Calculated properties

compound; space group; case; method; remark; surface energy γ [J/m2]
monoclinic O11 Sr4 V4; C2; (110) face; r2SCAN; may be polar; 1.06